HfMoSn2S8 (hafnium molybdenum tin sulfide) (C2/m, #12), at 0.5 GPa / r2SCAN / distance from Hf to its farthest first-shell neighbor: 2.552 Å / change in cell volume: -1.241 %
ordered In0.4Al0.6As (R3m, #160) / r2SCAN / min. optical phonon freq. at Γ (imag. as negative): 37.32 cm-1 / direction-averaged lattice contribution to the thermal conductivity at room temperature: 22.53 W/mK / in-plane (⊥ c) lattice thermal conductivity at room temperature: 27.04 W/mK / κL along the c axis at room temperature: 13.52 W/mK / direction-averaged lattice contribution to the thermal conductivity at room temperature with every element isotopically pure: 22.56 W/mK
RhPt5 (P4/mmm) / MACE-MPA-0 (machine-learned potential) / cell volume per atom: 15.4 Å3/atom
Ta-Mo compound Ta2Mo3 (Fmmm, #69) / HSE06 / formation enthalpy: -0.06 eV per atom
Mo-Mn compound MoMn5 (C2/m, #12) / vdW-DF-cx (remark: doubtful: it includes the strain energy of another functional's geometry) / formation enthalpy: 0.12 eV per atom
γ-Si3N4 (Fd-3m, #227) / DD-r2SCANH / calculated bandgap energy: 5.45 eV [observed: band gap = 5.05 eV (γ, spinel, direct)]
KInO2 (potassium indium oxide) (R3m, #160) / HSE06 / calculated min. direct gap: 3.789 eV
CaPtSiGe2 (I4mm, #107), -1.2% biaxial strain in the (110) plane / HSE06 / mean density of states in a window of roughly ±0.2 eV centred on EF: 0.269 states/eV per atom / energy difference ΔE with respect to the unstrained lattice: 2.543 meV per atom / mean in-plane stress σ∥ (positive = tensile): -1.808 GPa
Sr3CaO4 (Pm-3m), +0.5% uniaxial strain along [001] / rigid-ion Morse (force field) / cell volume per atom: 16.3 Å3/atom
AgAl4Si (P4/mmm) / HSE06 (remark: doubtful) / mean density of states in a window of roughly ±0.2 eV centred on EF: 0.321 states/eV per atom
Ti4ZnSiC2 (P-6m2, #187) / PBEsol / formation enthalpy: -0.75 eV per atom
Sc2Zr2O7 (Fd-3m) / HSE06 / calculated bandgap energy: 3.38 eV